PBE0-D3(BJ) run on gas-phase reaction ZnMe2(NH2Me) → ZnMe2 + MeNH2 finished: d_reactant(Zn-N), leaving ligand = 2.346 Å, overall Wiberg-Mayer bond order between the leaving ligand and the rest of the complex = 0.09, relaxed force constant of the dissociating bond = 27 N/m, Q_Bader(L), L = leaving ligand, reactant geometry = 0.07 e, electronic dissociation energy with fragments kept at their geometries in the reactant = 50 kJ mol⁻¹
PBE0-D3(BJ) run on the gas-phase reaction ZnMe(hmds) → ZnMe + hmds, hmds: bis(trimethylsilyl)amido finished: d_reactant(Zn-N), leaving ligand = 1.828 Å, overall Wiberg-Mayer bond order between the leaving ligand and the rest of the complex = 0.41, relaxed force constant of the dissociating bond = 302 N/m, Q_Bader(L), L = leaving ligand, reactant geometry = -0.58 e, electronic dissociation energy with fragments kept at their geometries in the reactant = 400 kJ mol⁻¹